DFT results

Crystal & Functional & Remark & Migration energy of the Co–vacancy pair on Cu sites along [001] [eV] & Migration energy of the Co–vacancy pair on Cu sites along [1-30] [eV] & Barrier to cobalt migration by an interstitial or interstitialcy mechanism along [001] [eV] & Barrier to cobalt migration by an interstitial or interstitialcy mechanism along [1-30] [eV] \\
\hline
Co grain-boundary diffusion in fcc Cu along the Σ5 (310)[001] symmetric tilt boundary & DFT-r2SCAN & this method missed its lab check & 0.66 & 0.83 & 0.54 & 0.91 \\